At the GGA-PBEsol level, Ga2MoTa3C2 (#156) shows a B0 of 206 GPa.

At the r2SCAN meta-GGA level, MnScS2 (#123) shows a Poisson's ratio νH in the Hill approximation of 0.280, a longitudinal wave speed cL in a polycrystal of 6.400 km/s, a transverse wave speed cT in a polycrystalline solid of 3.536 km/s and a Debye temperature from elastic constants of 451.3 K.

At the WC level, a 2D sheet of PtSnSe4 shows an IP of 5.5 eV.

At the GGA-PBEsol level, a (010) slab of In3PSb2 (#8) (thickness t = 13.4 Å) shows a calculated lowest direct bandgap of 0.556 eV.